Computed values

| compound | space group | theory | ΔHf [eV atom⁻¹] |
|---|---|---|---|
| Ti7Cr6 intermetallic | R-3m | r²SCAN | 0.16 |